Simulation summary

Formula  Space group  System  Theory  Remark  Result
Ag₂CaCl₄  C2/m, no. 12  -  PET-OMAD-S (machine-learned potential)  without LO-TO splitting  top optical phonon 242 cm-1
RbCrTeO₆  P312, no. 149  -  vdW-DF2  -  energy of formation -1.63 eV/atom
C₃Se₈  P1̄, no. 2  at 1 GPa  HSE06+D3  -  calculated band gap 1.79 eV
La₃ScPt₄  P4/mmm, no. 123  -  mBEEF  doubtful  density of states within about 0.2 eV of the Fermi level 0.619 states/eV per atom
Zn₇S₃Se₄  Imm2, no. 44  +0.5% biaxial strain in the (001) plane  r2SCAN meta-GGA  -  mean electron mass 0.15 m_e
Be₈CoIrAl₂  P4̄m2, no. 115  -0.5% uniaxial strain along [100]  r2SCAN meta-GGA  -  lattice constant c 12.04 Å; density 5.758 g/cm³; mean distance to the nearest neighbour 2.227 Å; shortest distance from Al to its first shell of neighbours 2.455 Å; longest distance from Al to its first shell of neighbours 2.640 Å; mean transverse strain 0.062 %
Al₅AsSb₄  I4̄, no. 82  -  DFT-LDA  -  volume 27.5 Å³/atom
NiSiP2  P-4m2  -  HSE06 hybrid DFT  -  density of states within about 0.2 eV of the Fermi level 0.232 states/eV per atom; mean Fermi velocity 7.797 10⁵ m/s